Computed values

Q: What does PW91 give for the (100) surface of Ta2O5 (Cmmm) (5.8 Å film)?
A: The ionization energy is 6.17 eV.